DFT results

| Crystal | Space group | Theory | Interband ε_2 at 3 eV | Interband ε_2 at 5 eV |
|---|---|---|---|---|
| Al₂In₃Hf₃ | P-62m | r2SCAN | 17 | 10 |
| GaMn | I4/mmm | r2SCAN | 16 | 8.5 |
| Y₄BCl₅ | C2/m | r2SCAN+rVV10 | 3.0 | 2.5 |
| La2CoIn | P4/mmm | r2SCAN | 12 | 5.8 |